{"compound": "Mo_i in amorphous Y2O3", "system": "charge +1, mean over cells' lowest sites", "method": "r²SCAN", "remark": "this method missed its lab check; a learned potential made the glass", "nearest-neighbor distance of Mo [Å]": 2.04}